Pb2Cd2S3Te (space group Amm2) | DFT-HSE06 | electron effective mass 0.41 m₀
Rb2Hg3Pb2S8 (space group P-1) | MS0 | electron effective mass 0.56 m₀
NaHgS (space group C2/m) | DFT (LDA) (remark: doubtful) | electron effective mass 0.42 m₀
C7H7NO2S4 (space group P21/c) | rVV10 | electron effective mass 3.43 m₀
KTaO3 (space group Pm-3m), +1% biaxial strain in the (110) plane | DFT-HSE06 | electron effective mass 0.40 m₀ [lab value: unstrained KTaO3 (perovskite, Pm-3m): electron mass = 0.8 m_e (density-of-states, Seebeck coefficient)]
MgPb3S4 (space group C2/m), biaxial ε∥ = +1%, (001) plane | DFT-HSE06 | electron effective mass 0.26 m₀
Cu2InGaS4 (space group I-42m), at 1.5 GPa | DFT-r2SCAN | electron effective mass 0.14 m₀
ordered Mg0.75Hg0.25Se (space group Pmm2), at the lattice parameters of Cd3HgSe4 | HSEsol | electron effective mass 0.17 m₀
Cu4Zn2SiGeS8 (space group C2), uniaxially strained by +1% along [010] | DFT-PBEsol | electron effective mass 0.19 m₀
Li3VO4 (space group P2/c), -1% uniaxial strain along [010] | DFT (LDA) | electron effective mass 3.17 m₀
ordered Mo0.75W0.25O3 (space group Cm), biaxial ε∥ = +2%, (001) plane | r2SCAN+rVV10 (remark: doubtful) | electron effective mass 1.20 m₀
Ag2Zn2AlGaSe6 (space group P1), -1.5% uniaxial strain along [010] | DFT-HSE06 | electron effective mass 0.14 m₀